[HSE06] 4H-carborundum, Cl_C-Mg_Si complex, 4H polytype, charge 0, spin 1/2, on the hexagonal site of C and the quasi-cubic site of Si, about C1 symmetry, nucleus: Cl with 3 Si at 2.21 to 2.47 Å and 1 Mg at 2.32 Å, part of the defect, 2.47 Å from the atom with the most spin (remark: the sign means little, as η is near 1): ³⁵Cl quadrupole coupling constant = 18.5 MHz, EFG asymmetry parameter η = 0.94